## CH3NCHC(CH2)OH* → CH3NCHC(CH2)O* + H* on the Ni/Si-terminated NiSi(010) surface (lattice parameters b < a < c)
r2SCAN+rVV10//rev-vdW-DF2 results
remark: the same calculation in rev-vdW-DF2 missed its lab check
activation barrier from the adsorbed reactant: 0.32 eV
energy of the transition state relative to the gas-phase reactant: -2.91 eV